Simulation summary

When the reaction [O]* + Mo(cht)(CO)3 → [O]Mo(cht)(CO)2* + CO (Mo(cht)(CO)3 = tricarbonyl(cycloheptatriene)molybdenum) at a full inhibitor layer of acetic acid (bound by AcOH → C2H3O* + O* + ½ H2; 3.9 per nm²) on bare Mo(110) (1.54 nm² cell) is calculated with rev-vdW-DF2//r²SCAN+rVV10 (remark: not checked against measurements; from a constrained structure, not a true saddle), the energy of the transition state with respect to the separated reactants is 0.68 eV and the barrier height measured from the adsorbed state is 1.34 eV.

We ran r²SCAN+rVV10 on the reaction O-H* + Hf(MeCp)2Me(OMe) → O-Hf(MeCp)2Me* + MeOH (Hf(MeCp)2Me(OMe) = methoxo(methyl)bis(methylcyclopentadienyl)hafnium) on hydroxylated α-cristobalite SiO$_{2}$(101) (4.9 single silanols/nm²) (1.63 nm² cell) (remark: this method missed its lab check on barriers) and found that its barrier height measured from the adsorbed state is 0.33 eV and its energy of the transition state with respect to the separated reactants is -0.80 eV.

When the reaction Si-H* + Hf(OiPr)4 → Si-OiPr* + HfH(OiPr)3 (Hf(OiPr)4 = tetraisopropoxohafnium) on Si(100)-(2×1), with one H on each dimer atom (2.36 nm² cell) is calculated with optB88-vdW//r²SCAN+rVV10 (remark: r2SCAN+rVV10 missed its lab check on barriers), the barrier height measured from the adsorbed state is 0.92 eV and the energy of the transition state with respect to the separated reactants is -0.11 eV.

When the reaction Ru(EtCp)2 → C14H17Ru* + H* (by C-H scission; Ru(EtCp)2 = bis(ethylcyclopentadienyl)ruthenium) at a full inhibitor layer of acetic acid (bound by AcOH → C2H3O2* + ½ H2; 6.8 per nm²), less one molecule per cell, on bare Co(0001) (1.47 nm² cell) is calculated with r²SCAN+rVV10 (remark: not checked against measurements), the barrier height measured from the adsorbed state is 1.42 eV.

We ran transition-state theory on rev-vdW-DF2//r²SCAN+rVV10 on the reaction [C4H9S]* + Hf(NMe2)4 → NMe2* + [C4H9S]Hf(NMe2)3 (Hf(NMe2)4 = tetrakis(dimethylamido)hafnium) at a full inhibitor layer of butanethiol (bound by BuSH → C4H9S* + H*; 3.6 per nm²), less one molecule per cell, on bare Si-Co-Si-terminated CoSi$_{2}$(111) surface (1.10 nm² cell, gas at 10 Pa) (remark: not checked against measurements; with estimated vibrations) and found that its log10 of the forward rate constant from the adsorbed state (s⁻¹) at 250 °C is -8.7.

We ran r²SCAN+rVV10 on the reaction MoO2Cl2 → MoO2Cl* + Cl* at a full inhibitor layer of (dimethylamino)trimethylsilane (bound by SiMe3(NMe2) → SiC5H14N* + ½ H2; 2.2 per nm²), less one molecule per cell, on Ru(10-10) (clean surface) (0.92 nm² cell) (remark: r2SCAN+rVV10's magnetism here may be an artefact) and found that its Bader charge on the reacting Mo atom in the transition state is 1.83 e and its Bader charge on the reacting Cl atom in the transition state is -0.53 e.

We ran rev-vdW-DF2//r²SCAN+rVV10 on the reaction C4H12NSi* + H2 → C4H13NSi + H* at a full inhibitor layer of bis(dimethylamino)dimethylsilane (bound by SiMe2(NMe2)2 + H* → SiC4H12N* + C2H7N; 2.0 per nm²) on amorphous MoO$_{3}$ surface bearing 4.1 OH groups per square nanometer, a model of the native oxide on Mo metal (1.46 nm² cell) (remark: r2SCAN+rVV10 missed its lab check on layers' densities and losses; from a constrained structure, not a true saddle; one patch of a glass that a learned potential made) and found that its barrier height measured from the adsorbed state is 1.68 eV and its energy of the transition state with respect to the separated reactants is 1.55 eV.

We ran optB88-vdW//r²SCAN+rVV10 on the reaction F* + MoCl5 → Cl* + MoFCl4 on TiN(111):F (one F in each N site of the next layer to grow) (0.93 nm² cell) (remark: not checked against measurements) and found that its reaction energy from the separated reactants to the adsorbed products is -0.78 eV, its net reaction energy with reactants and products at infinite separation is -0.04 eV and its product desorption energy is 0.74 eV.